EuScAl8 in C2/m, uniaxial strain ε = -2.25% along [010]
functional: LDA
mean density of states in a window of roughly ±0.2 eV centred on EF: 0.532 states/eV per atom
spin polarization around the Fermi energy: 15.77 %
largest local spin magnetic moment μ_spin: 6.513 μ_B
E(ε) − E(0): 1.504 meV/atom
axial stress under uniaxial loading (tensile positive): -1.050 GPa

Mo3Ga in Pm-3n, using the V3Ga cell parameters
functional: GGA-PBE
mean density of states in a window of roughly ±0.2 eV centred on EF: 0.387 states/eV per atom

AuCu I, pressurized to 1.5 GPa
functional: WC
mean density of states in a window of roughly ±0.2 eV centred on EF: 0.306 states/eV per atom

TiTaNb2N4 in P4/mmm
functional: GGA-PBEsol
mean density of states in a window of roughly ±0.2 eV centred on EF: 0.447 states/eV per atom

NiCoO2 in R-3m, +1.5% biaxial strain in the (0001) plane
functional: GGA-PBEsol
remark: doubtful
mean density of states in a window of roughly ±0.2 eV centred on EF: 0.436 states/eV per atom

Fe2MnNi2 in R-3m
functional: GGA-PBEsol
remark: doubtful
mean density of states in a window of roughly ±0.2 eV centred on EF: 1.259 states/eV per atom
spin polarization around the Fermi energy: -22.17 %
largest local spin magnetic moment μ_spin: 1.332 μ_B

hexagonal close-packed aluminium
functional: SCAN
mean density of states in a window of roughly ±0.2 eV centred on EF: 0.409 states/eV per atom
mean Fermi velocity ⟨vF⟩: 15.22 10⁵ m/s

ZrSeTe, two-dimensional crystal, uniaxial strain εyy = -1%, y in-plane and ⊥ shortest lattice vector
functional: WC
mean density of states in a window of roughly ±0.2 eV centred on EF: 0.286 states/eV per atom

LaZn2Pt3 in Cmmm
functional: GGA-PBEsol
remark: doubtful: the k-mesh, or the interpolation on it, may be too coarse
mean density of states in a window of roughly ±0.2 eV centred on EF: 0.530 states/eV per atom

TaVN2 in P3m1, (0001) in-plane biaxial strain of -3%
functional: GGA-PBE
mean density of states in a window of roughly ±0.2 eV centred on EF: 0.324 states/eV per atom
mean Fermi velocity ⟨vF⟩: 2.366 10⁵ m/s
E(ε) − E(0): 23.08 meV/atom
mean in-plane stress σ∥ (positive = tensile): -10.96 GPa

Sn3Ge5 in P-43m
functional: GGA-PBEsol
remark: doubtful
mean density of states in a window of roughly ±0.2 eV centred on EF: 0.053 states/eV per atom

hcp hafnium metal in P6_3/mmc
functional: PBEsol+SOC
mean density of states in a window of roughly ±0.2 eV centred on EF: 0.835 states/eV per atom

SnSi3 in Pmma, +4.5% uniaxial strain along [010], other dimensions held
functional: GGA-PBE
remark: doubtful: the k-mesh, or the interpolation on it, may be too coarse
mean density of states in a window of roughly ±0.2 eV centred on EF: 0.177 states/eV per atom

Fe5Mn in P-3m1
functional: GGA-PBE
mean density of states in a window of roughly ±0.2 eV centred on EF: 1.480 states/eV per atom
spin polarization around the Fermi energy: 10.62 %
largest local spin magnetic moment μ_spin: 1.210 μ_B

PbSe (lead monoselenide) in P6_3/mmc
functional: LDA
mean density of states in a window of roughly ±0.2 eV centred on EF: 0.073 states/eV per atom
energy relative to the Cmcm phase: 16.42 meV/atom

MnCoPtNi in Pmmm, +3% biaxial strain in the (001) plane, other dimensions held
functional: LDA
mean density of states in a window of roughly ±0.2 eV centred on EF: 1.357 states/eV per atom
mean Fermi velocity ⟨vF⟩: 2.378 10⁵ m/s
spin polarization around the Fermi energy: 20.41 %
largest local spin magnetic moment μ_spin: 2.824 μ_B

GeSi2C2Sn in Cm, uniaxial strain ε = +0.5% along [010]
functional: GGA-PBEsol
mean density of states in a window of roughly ±0.2 eV centred on EF: 0.107 states/eV per atom
E(ε) − E(0): 0.141 meV/atom
axial stress under uniaxial loading (tensile positive): 0.696 GPa

FePdPtNi in Pmmm
functional: revPBE
mean density of states in a window of roughly ±0.2 eV centred on EF: 0.823 states/eV per atom
mean Fermi velocity ⟨vF⟩: 3.238 10⁵ m/s
spin polarization around the Fermi energy: -54.50 %
largest local spin magnetic moment μ_spin: 3.196 μ_B

Re2Se3Te in P3m1
functional: GGA-PBE
mean density of states in a window of roughly ±0.2 eV centred on EF: 0.797 states/eV per atom
spin polarization around the Fermi energy: 16.68 %
largest local spin magnetic moment μ_spin: 0.329 μ_B

MoVN2 in P4/mmm
functional: PBEsol+SOC
remark: doubtful
mean density of states in a window of roughly ±0.2 eV centred on EF: 0.751 states/eV per atom

Zn5Sn in R32, pressurized to 5 GPa
functional: GGA-PBE
mean density of states in a window of roughly ±0.2 eV centred on EF: 0.268 states/eV per atom

CuNiCl4 in Cmmm
functional: AM05
remark: doubtful: it relaxed to a cell whose proportions differ from the given one's by over 8%
mean density of states in a window of roughly ±0.2 eV centred on EF: 0.713 states/eV per atom
spin polarization around the Fermi energy: 43.17 %
largest local spin magnetic moment μ_spin: 0.914 μ_B

CuCdGe2O6 in R3
functional: r²SCAN+D3(BJ)
mean density of states in a window of roughly ±0.2 eV centred on EF: 0.357 states/eV per atom
spin polarization around the Fermi energy: -100 %
largest local spin magnetic moment μ_spin: 0.644 μ_B

ScTaB4 in Pmmm
functional: optB88-vdW
mean density of states in a window of roughly ±0.2 eV centred on EF: 0.113 states/eV per atom